Crystal, Method, Ti–Mo nearest-neighbour distance [Å]
"Ti_Mo in MoSi₂(101̄1) (hexagonal, Si termination, site depth 4.6 Å)", rev-vdW-DF2, 3.14